First-principles data

Q: What does r²SCAN give for the AgY2Zn16(01-11) surface (space group #160)?
A: The γ_surf is 1.25 J m-2.

Q: What does r²SCAN give for the Cd11Mg4Te16Zn(312) surface (space group #121)?
A: The γ_surf is 0.44 J m-2.

Q: What does r²SCAN give for the (10-3) surface of Ca4Nb2O9 (space group P21/c)?
A: The γ_surf is 0.97 J m-2.

Task: estimate the r2SCAN+rVV10 result for the (10-14) surface of MgSnN2 (space group R-3m).
Answer: γ_surf 1.35 J m-2

Task: estimate the r²SCAN result for the Al2Ca3F2O13Si3Ti(11-1) surface (space group #9) (remark: perhaps lowered by a distortion).
Answer: γ_surf 1.46 J m-2

Task: estimate the r2SCAN+D4 result for the BiSe2(311) surface (space group #12).
Answer: γ_surf 0.39 J m-2

Task: estimate the r²SCAN result for the Cu2GeSeTe2(13-1) surface (space group #9).
Answer: γ_surf 0.32 J m-2

Task: estimate the r2SCAN+rVV10 result for the BeN4Si2Zn(101) surface (space group #82) (remark: may be polar).
Answer: γ_surf 3.25 J m-2

Q: What does r²SCAN give for the CoRe3(30-31) surface (space group #194)?
A: The γ_surf is 3.34 J m-2.

Q: What does r²SCAN give for the Al3BaSn(001) surface (space group #107)?
A: The γ_surf is 0.68 J m-2.

Q: What does r²SCAN give for the Cu2HgIn2S5(71-2) surface (space group #8)?
A: The γ_surf is 0.47 J m-2.

Task: estimate the r²SCAN result for the MgNi6Si4(10-10) surface (space group #187) (NM calculation).
Answer: γ_surf 1.65 J m-2

Task: estimate the r²SCAN result for the In3MgTm5(0001) surface (space group #193).
Answer: γ_surf 1.19 J m-2

Q: What does r²SCAN give for the Cu7N16P8Pd(114) surface (space group #82) (remark: may be polar)?
A: The γ_surf is 1.48 J m-2.

Task: estimate the r2SCAN+rVV10 result for the Na8Sb4Sn(110) surface (space group #227).
Answer: γ_surf 0.36 J m-2

Q: What does r²SCAN give for the Rh2Sc3Y2(111) surface (space group #15) (remark: perhaps lowered by a distortion)?
A: The γ_surf is 1.20 J m-2.